Computed values

| Crystal | Space group | System | Method | Bader charge of N (one atom 3.0 Å from the defect's centre) [e] | Bader charge of N (one atom 3.1 Å from the defect's centre) [e] | Bader charge of Si (one atom 3.6 Å from the defect's centre) [e] | Bader charge of Si (mean over 2 atoms 3.9 Å from the defect's centre) [e] | Bader charge of Si (one atom 4.2 Å from the defect's centre) [e] | Bader charge of N (one atom 4.4 Å from the defect's centre) [e] |
|---|---|---|---|---|---|---|---|---|---|
| β-Si3N4 | P6_3/m | aluminum incorporated on the silicon sublattice next to titanium incorporated on the silicon sublattice (AlSi–TiSi), net charge -1 e | r2SCAN meta-GGA | -2.31 | -2.09 | 3.09 | 3.08 | 3.08 | -2.32 |